Calculated properties

formula	space group	system	theory	remark	result
monoclinic HfO<sub>2</sub>(-111) with hydroxyl coverages of 2.3 OH/nm² (terminal) and 2.3 OH/nm² (bridging)	-	reaction O-HfBr3* + H2O → O-HfBr2(OH)* + HBr (co-reactant's ligand exchange; following O-H* + HfBr4 → O-HfBr3* + HBr; the grafted Hf is bonded to two O and one OH of the surface), cell cross-section 1.31 nm² parallel to the surface	ωB97M-V//r2SCAN+rVV10	not checked against measurements	adsorption energy before reaction (negative if bound) -1.68 eV
a-InGaZnO<sub>4</sub> cooled at a rate of 270 × 10¹² K/s	-	O atom (bonded to 3 Ga; 2.66 Å from the defect) at interstitial H (charge -1; as a hydroxyl; nearest metals Ga at 2.5 Å, Zn at 2.6 Å, Ga at 2.6 Å, In at 2.8 Å and Ga at 3.0 Å)	DFT (r2SCAN)	not checked against measurements; a learned potential made the glass; metals trap two of the electrons, and in HSE06 such forms are almost never as stable as charge +1; includes a lasting rearrangement of the glass; without the cell's charged background, about 0.2 eV higher per unit of positive charge; with the core hole its sign may differ	initial-state O 1s binding-energy shift (relative to its element's mean in the defect-free film) 0.80 eV; initial-state O 1s binding-energy shift (relative to the same atom without the defect) 0.21 eV
Ba<sub>2</sub>Pd<sub>5</sub>Ge<sub>4</sub>	No. 64	DFT-r2SCAN optimised structure, c<sub>0</sub> < a<sub>0</sub> < b<sub>0</sub>	DFT (r2SCAN)	-	ballistic conductance per area (across the (111) plane) 0.294 ×10¹⁵ S/m²
Cu_Rh defect 3.7 Å below the Rh(100) surface	-	-	BEEF-vdW on rescaled rev-vdW-DF2 geometries	the same calculation in rev-vdW-DF2 missed its lab check on pure metals	substitution energy (Cu taken from solid Cu, Rh returned to solid Rh) 0.36 eV
short-circuited W(110)/Pca2_1-Hf<sub>0.5</sub>Zr<sub>0.5</sub>O<sub>2</sub>(001)/W(110) heterostructure	-	8 cation planes thick, ordered alloy, bcc W strained to fit the film, abrupt single-domain model, polarization counted from cubic fluorite, with La in place of all the outermost cations and 1/2 O removed for each outermost cation at its top interface, polarized toward the top interface, at the interface that the polarization points away from	r2SCAN+rVV10	not checked against measurements	areal density of contacts from the film's O to the electrode's W 18.9 per nm²; shortest length of contacts from the film's O to the electrode's W 2.07 Å; mean length of contacts from the film's O to the electrode's W 2.18 Å; areal density of contacts from the film's Hf to the electrode's W 15.1 per nm²; shortest length of contacts from the film's Hf to the electrode's W 2.93 Å; mean length of contacts from the film's Hf to the electrode's W 3.51 Å
m-zirconia	-	Li-for-Zr substitution (LiZr)	hybrid DFT (HSE06)	-	distance from the Li atom to its nearest neighbour, O (charge +1) 1.92 Å; displacement of the Li atom from the lattice site (charge +1) 0.79 Å; distance from the Li atom to its nearest neighbour, O (charge -1) 1.95 Å; displacement of the Li atom from the lattice site (charge -1) 0.35 Å; distance from the Li atom to its nearest neighbour, O (charge -3) 1.94 Å; displacement of the Li atom from the lattice site (charge -3) 0.24 Å
the first intermediate in the aqueous cleavage of the Si-N bond of SiF3-N(SiH3)2 (a cluster model of silicon nitride) by H2PO4⁻	-	3 further explicit waters, etchant at 1 mol/L, associative path; at this point: adduct	ωB97M-V/SMD//B3LYP-D4	-	Si-N Wiberg bond order (bond to the leaving group) 0.76; intrinsic atomic orbital charge on the central Si 1.98 e; intrinsic atomic orbital charge on the leaving N -1.34 e; Si-O Wiberg bond order (new bond) 0.35
the reaction PH* → H* + P* on Al/Ir-terminated IrAl(110)	-	-	r2SCAN+rVV10//rev-vdW-DF2	the same calculation in rev-vdW-DF2 missed its lab check; the saddle is mainly another motion than the bond's breaking	activation barrier from the adsorbed reactant 0.55 eV
α-quartz SiO<sub>2</sub>(0001) with a geminal silanol density of 9.7 nm⁻²	-	surface O atom (bonded to H, and to C of the adsorbate; accepting an H bond from O, donating an H bond to O; 0.6 Å above the adsorbate-free surface's top heavy atom) beside reacted CH2 (turned into CH3O (with OH from the slab, on Si)), coverage 0.70 × 10¹⁴ cm⁻²	HSE06 ΔSCF on r2SCAN+rVV10 geometries	its lab check passed, but had no case like this; other products may be lower	core-level O 1s binding energy (from the vacuum level of the adsorbate-free surface, calibrated to one measured line) 538.62 eV; core-level O 1s binding-energy shift (relative to the substrate's own line) 0.64 eV
ethylenediamine-mediated aqueous-phase reaction of H2O with the silicon cluster model Si(SiH<sub>3</sub>)F<sub>2</sub>-SiH<sub>3</sub> that breaks the Si–Si bond	-	associative pathway, 3 additional explicit waters, etchant concentration 1 mol/L	ωB97M-V/C-PCM//B3LYP-D4	this method missed its lab check	Gibbs energy barrier at 25 °C (largest rise from the reactants or any minimum reached first) 41.7 kJ/mol; log10 of the Eyring rate per bond in s⁻¹ (25 °C, 1 mol/L of etchant) 5.5
Si(100)-2×1:H, with a single H on every dimer atom	-	reaction Si-H* + RuCp2 → Si-Ru(C5H5)* + CpH (RuCp2 = bis(cyclopentadienyl)ruthenium), lateral cell area 1.18 nm², under 10 Pa of gas	transition-state theory on rev-vdW-DF2//r2SCAN+rVV10	this method missed its lab check on sticking probabilities	Arrhenius activation energy of the reaction from the adsorbed state (250 °C) 1.70 eV; log10 of the rate constant of the reaction from the adsorbed state in s⁻¹ (250 °C) -3.5; log10 of the reverse rate constant in s⁻¹ (250 °C) 12.5; log10 of the reaction probability per collision (250 °C) -15.8
gas-phase reaction SI2 → SI + I	-	-	ωB97M(2)//PBE0-D3(BJ)	not checked against measurements; spin-orbit coupling is treated only roughly	bond dissociation enthalpy at 298 K 152.3 kJ/mol
BPSG with an atomic ratio B:P:Si = 3:2:14 (modeled as Si<sub>28</sub>B<sub>6</sub>P<sub>4</sub>O<sub>75</sub>)	-	one HF molecule, energetically preferred site in one glass model, centered 2.08 Å from the nearest atom of the unperturbed network, closest approach H–O at 1.31 Å	rev-vdW-DF2 on r2SCAN+rVV10 geometries	not checked against measurements; the glass is a bond-switching model; for the intact gas, which may also react with the glass	solution energy (from the free gas, negative if bound) -0.58 eV
MAX-phase Ti<sub>2</sub>AlN	-	-	r2SCAN + SOC	not checked against measurements	Fermi surface area summed over both spins 22.1 Å⁻²; mean Fermi velocity 4.33 ×10⁵ m/s; density of states at the Fermi level 0.458 states/(eV atom)
SiC	P63mc	4H polytype, in shear on (10-11) along [-12-10], other stresses relaxed	DFT (r2SCAN)	-	distance between the Si-C neighbours that the load stretches most (at 17.5% shear strain) 1.968 Å; distance between the Si-C neighbours that the load stretches most (at 21% shear strain) 1.987 Å; distance between the Si-C neighbours that the load stretches most (at 24.5% shear strain) 2.007 Å; distance between the Si-C neighbours that the load stretches most (at 28% shear strain) 2.025 Å; distance between the Si-C neighbours that the load stretches most (at 31.5% shear strain) 2.040 Å; distance between the Si-C neighbours that the load stretches most (at 35% shear strain) 2.051 Å
the aqueous conversion of [CoCl5(H2O)]²⁻ (octahedral, singlet) to [CoCl5]²⁻ (trigonal bipyramidal, quintet)	-	balanced by liquid water	ωB97M-V/SMD//B3LYP-D4 with no outer waters	not checked against measurements; a closed shell was kept, though an open one is lower; a species may have a lower form	standard Gibbs energy change at 25 °C -11.5 kJ/mol